Simulation summary

compound & system & theory & remark & log10(k_rev/s⁻¹) at 300 °C, per site at unit coverages \\
\hline
surface reaction Ru(PF₃)₅_ads → Ru(PF₃)₄_ads + PF₃_ads on Ru(0001) with an I precoverage of 2.5 × 10¹⁴ atoms/cm² & 1.59 nm² cell & harmonic transition-state theory on r²SCAN+rVV10//rev-vdW-DF2 & the same calculation in rev-vdW-DF2 missed its lab check on clean surfaces' barriers; an adsorbed state may be short-lived; the layer rearranges into a lower form than its reference; the layer has a lower arrangement that the search missed; the search may have missed a lower arrangement of the layer; the saddle is mainly another motion than the bond's breaking; further bonds break past the saddle & -21.7 \\
surface reaction SiH₂F_ads → SiHF_ads + H_ads on single-crystal Ir(100) & - & harmonic transition-state theory on RPBE//rev-vdW-DF2 & no saddle, as the path falls straight to the products; a reactant or product has no intact minimum & 1.8 \\